A (100) film of Mg4PdAl (about 10 Å thick, with Cd for the outermost Mg) was studied in DFT (PBEsol), where its density of states within about 0.2 eV of the Fermi level equals 0.423 states/eV per atom.

Within PET-MAD-S 1.6 (machine-learned potential), the (110) face of HfSc$_4$Mg$_3$ in P4/mmm (d$_{slab}$ = 6.8 Å) is found to have a surface energy of 1.20 J/m².

Within DFT (PBEsol), Co$_2$MgCa$_2$ in C2/m is found to have a lattice constant a of 10.01 Å, a lattice constant b of 4.996 Å, a lattice constant c of 4.429 Å, a density of 3.721 g/cm³, a mean distance to the nearest neighbour of 2.644 Å and a mean distance from Co to its 3 nearest neighbours of 2.500 Å.

Within RS-DDH, SbBrCl$_3$ in P1 (remark: doubtful) is found to have a computed widest gap near the Fermi level of 3.381 eV.